DFT results

Crystal; Symmetry; System; Theory; Remark; Lowest principal value of the elastic dipole difference, saddle point minus orientation-averaged ground state (positive = expansive) [eV]; Middle eigenvalue of ΔP = P_saddle − ⟨P_ground state⟩, with ⟨ ⟩ the average over orientations (positive for lattice expansion) [eV]; Largest principal value of the saddle-point elastic dipole tensor relative to the orientationally averaged ground-state dipole tensor (positive for lattice expansion) [eV]
monoclinic HfO2; -; iron hopping between interstitial positions, path: the lowest for long-range travel within one plane, charge 0; hybrid DFT (HSE06); "the supercell may bias an open shell's anisotropy; not checked against measurements"; -2.0; 17.1; 19.8
theta-Al2O3; C2/m; tungsten hopping between interstitial positions, path: the lowest for long-range travel along one line, charge +2; hybrid DFT (HSE06); "a rival form or path lies close; the supercell may bias an open shell's anisotropy; not checked against measurements"; -12.1; -9.2; 9.2
β-Ga2O3; -; germanium hopping between interstitial positions, path: the lowest for long-range travel along one line, charge +2; hybrid DFT (HSE06); "a rival form or path lies close; not checked against measurements"; -6.9; -5.0; 3.5
hcp Ti; -; oxygen hopping between interstitial positions, path: the lowest for long-range travel; RPBE; the same calculation in PBEsol missed its lab check; 2.7; 4.2; 4.9